Computed values

InGaZnO4 (P2/m), complex of a lithium-on-zinc substitution and a hydrogen interstitial, with its cations ordered, net spin 1 μB at charge +1 and 0 μB at charge 0
functional: DD-r2SCAN
remark: such barriers missed their lab check, and real ones can be far lower
classical electron-capture energy barrier from the crossing of the configuration-coordinate curves, initial charge +1: 0.71 eV

bare Mo(110) slab, pentanenitrile adsorbed, 1.12 nm² cell
functional: r2SCAN+rVV10
closest N···Mo contact, N of the molecule to Mo of the surface: 2.03 Å
closest C···Mo contact, C of the molecule to Mo of the surface: 2.18 Å
largest C-N bond stretch on adsorption: 19 %
Bader net charge of the adsorbate: -1.39 e

loss of a C atom from CH3CH2C(C)(O)CHCHC* to the Rh(211) surface, leaving CH3CH2C(O)CHCHC* + C*
functional: rev-vdW-DF2
remark: this method missed its lab check
energy barrier for the surface reaction from the adsorbed initial state: 0.83 eV

α-quartz SiO2, complex of a tin-on-silicon substitution and a copper interstitial, charge +1
functional: r2SCAN
remark: such values missed their lab check
O 1s binding energy shift relative to defect-free bulk in the initial-state approximation (single atom 3.3 Å from the defect centre): 2.06 eV
initial-state O 1s ΔBE referenced to the defect-free host (1 atom, distance to defect center 3.4 Å, algebraic minimum over 2 nonequivalent sites at that distance): 0.98 eV
initial-state ΔE_B(O 1s) w.r.t. perfect crystal (one atom at r = 3.4 Å from defect center, higher-valued of 2 site types at this r): 1.14 eV
Si 2p binding energy shift relative to defect-free bulk in the initial-state approximation (single atom 3.5 Å from the defect centre): 0.63 eV
O 1s binding energy shift relative to defect-free bulk in the initial-state approximation (single atom 3.6 Å from the defect centre): 1.10 eV
Si 2p binding energy shift relative to defect-free bulk in the initial-state approximation (single atom 4.0 Å from the defect centre): 1.18 eV

the reaction 1/2 [CoCl2]2(g) + 5/3 SiH3CH3(g) → CoSi(s) + 2/3 SiCl3CH3(g) + 5/2 H2(g) + CH3(g)
functional: optB88-vdW//rev-vdW-DF2
remark: this method missed its lab check, putting depositions too far uphill
electronic energy of reaction: -1.32 eV
Gibbs free energy change at 200 °C for gaseous reactants and products each at 1 bar: -2.34 eV
Gibbs free energy change at 300 °C for gaseous reactants and products each at 1 bar: -2.52 eV
Gibbs free energy change at 400 °C for gaseous reactants and products each at 1 bar: -2.70 eV

diamond cubic Si (Fd-3m), In on Si's site next to interstitial Fe, charge 0, spin 3/2, about C2v symmetry, nucleus: Si with 4 Si at 2.35 to 2.36 Å, 4.57 Å from the atom with the most spin, mean of 2 alike
functional: PBEsol on HSE06 geometries
remark: the isotropic part lacks core polarization
isotropic hyperfine constant a(²⁹Si): -4.01 MHz
anisotropic part b of the silicon-29 hyperfine interaction (where A∥ = a + 2b): -0.38 MHz

polar Pca2₁ HfO2 containing Nd on 6.25% of cation sites together with compensating O-site vacancies on 1.56% of O sites, (111) film at +2% biaxial strain, one quasi-random Hf30Nd2O63 cell, single domain, axis 1 the long one and 3 along the polarization as counted from fluorite
functional: r2SCAN+rVV10
remark: not checked against measurements
d33,f (clamped film, out-of-plane): -1.38 pm/V

Al8Mo3 (C2/m), chlorine interstitial, cell with β = 101°
functional: r2SCAN
remark: not checked against measurements; may not be converged with the cell's size
relative formation energy of Cl (most stable site = 0) under extreme Al-rich conditions, at which a native defect forms at no energy cost: 3.50 eV
relative formation energy of Cl (most stable site = 0) under extreme Mo-rich conditions, at which a native defect forms at no energy cost: 2.02 eV
defect formation energy relative to the lowest-energy Cl site, with chemical potentials halfway between their extremes: 2.11 eV